Calculated properties

According to PET-OMat-S+D3(BJ) (machine-learned potential), CuAlCOCl4 (P-1) (-0.5% uniaxial strain along [100]) has an elastic strain energy of 0.109 meV/atom and a uniaxial stress (tension positive) of -0.130 GPa.
According to optB88-vdW, Y3LiCu2 (P4/mmm) (lattice fixed to that of Y3PdCu2) has a density of states N(E) averaged over approximately EF ± 0.2 eV of 0.704 states/eV per atom.
According to PBE0-1/3+SOC, Ba2CaCl6 (P-62m) (on the lattice of Ba2SrCl6) (remark: without LO-TO splitting) has a top zone-centre optical mode of 224 cm^-1.
At the TPSSh level, stannite Cu2CdSnSe4 shows a computed Eg of 0.3 eV. Experiment gives it a band gap of 0.96 eV (tetragonal).
At the PET-OMat-S (machine-learned potential) level, Ti6O (P-31m) (remark: without LO-TO splitting) shows a top zone-centre optical mode of 488 cm^-1.
According to optB88-vdW, NiAs-type TiAs (P63/mmc) (at 8 GPa) has a volume per atom of 17 Å³/atom.
According to rVV10, ordered Hf0.5Ti0.5Se2 (P2/m) ((100) in-plane biaxial strain of +2%, no out-of-plane cell relaxation) (remark: without LO-TO splitting) has a top zone-centre optical mode of 239 cm^-1.
At the r²SCAN level, In3NAsSb (P3m1) (-0.5% [1-100] uniaxial strain) shows a volume per atom of 26 Å³/atom.